First-principles data

compound & space group & theory & resistivity times mean free path along worst axis [×10⁻¹⁶ Ω m²] \\
\hline
Hf2ZrIrAu2Ga3 & Amm2 & r2SCAN & 63.4 \\